formula	space group	case	functional	result
Ru6Ge2Si	No. 174	on the lattice of Pd6Ge2Si	PBEsol	mean nearest-neighbour distance 2.418 angstrom; mean first-shell distance at the Ru site 2.690 angstrom
Ga5P2As2Sb	No. 119	on the lattice of In5P2As2Sb	PBEsol	mean nearest-neighbour distance 2.616 angstrom; mean distance between the gallium site and the 4 closest atoms 2.639 angstrom